With HSE06+D3(BJ), we obtain for VTe2 (space group R3m) a DOS near EF (about ±0.2 eV) of 0.130 states/eV per atom, a spin polarisation of the electronic states near the Fermi level of 89.01 % and a highest spin magnetic moment among all atomic sites of 1.452 Bohr magnetons.
Calculations on AlPt2Mn2Ti2Ge (space group P-4m2, No. 115) with HSE06 hybrid DFT yield a DOS near EF (about ±0.2 eV) of 0.124 states/eV per atom, a spin polarisation of the electronic states near the Fermi level of 88.35 % and a highest spin magnetic moment among all atomic sites of 0.870 Bohr magnetons.
Calculations on Zn2MgCl6 (space group C2/m, No. 12) ((001) biaxial strain, ε = -0.75%) with rVV10 yield an average volume per atom of 22 A^3/atom.
Calculations on SnAlV4 (space group I422, No. 97) with HSE06 hybrid DFT yield a softest optical mode frequency at q = 0 (negative if unstable) of 93.34 cm-1.
Calculations on Ru4K2As3P (space group Amm2, No. 38) with N12 yield a DOS near EF (about ±0.2 eV) of 0.531 states/eV per atom.
With r2SCAN+rVV10, we obtain for Ge2Sn3ZnO6 (space group P4mm, No. 99) a me* of 0.39 m0.
With LAK, we obtain for LiMgPtPb (space group F-43m) an average volume per atom of 19 A^3/atom.
With PET-OMAD-S (machine-learned potential), we obtain for Mg3ZnPb2S4Se2 (space group P1) a formation enthalpy of -0.9 eV per atom.